Simulation summary

formula & space group & theory & remark & formation energy [eV/atom] & expt. \\
\hline
CdAl$_{4}$SbAs$_{3}$Se & Pm, #6 & r2SCAN+D3(BJ) & doubtful: it includes the strain energy of another functional's geometry & -0.53 & - \\
InGaSSe2 & R3m & vdW-DF2 & - & -0.58 & - \\
V$_{3}$Mo$_{2}$Ru & P4/mmm, #123 & r2SCAN+SOC & doubtful: it includes the strain energy of another functional's geometry & -0.24 & - \\
MgYCu & P-62m & OFR2 & - & -0.22 & - \\
BiHfSr$_2$O$_6$ & C2/m & optPBE-vdW & doubtful: it includes the strain energy of another functional's geometry & -2.80 & - \\
ScTeSe & Cmcm, #63 & r²SCAN & - & -1.43 & - \\
In$_{2}$Se$_{2}$S$_{3}$ & C2/m, #12 & SevenNet-l3i5+D3(BJ) (machine-learned potential) & - & -0.32 & - \\
Mg$_{5}$ZnGa$_{6}$ & Immm, #71 & PBEsol & - & -0.11 & - \\
Cr$_{3}$W$_{2}$ & C2/m, #12 & r²SCAN & - & 0.25 & - \\
YScIr$_{6}$B & F$\bar{4}$3m, #216 & r²SCAN & - & -0.75 & - \\
CuAsSe$_{2}$ & Pna2$_{1}$, #33 & HSE06 & - & -0.12 & CuAsSe2 (phase not stated): formation enthalpy -73.8 kJ/mol, or -0.191 eV/atom (298 K, EMF) \\
Ba$_{2}$HfOS$_{3}$ & Immm, #71 & r2SCAN+D3(BJ) & - & -2.68 & - \\
Cu3SnO4 & I4mm & rev-vdW-DF2 & - & -0.73 & - \\
HfTiNi & Pnma & vdW-DF-cx & doubtful: it includes the strain energy of another functional's geometry & -0.32 & - \\
RbP$_{2}$H$_{3}$O$_{6}$ & P$\bar{1}$, #2 & r²SCAN & - & -1.84 & - \\
Fe$_{2}$CoNi$_{3}$ & P$\bar{3}$m1, #164 & HSE06 & doubtful: it includes the strain energy of another functional's geometry & 0.03 & - \\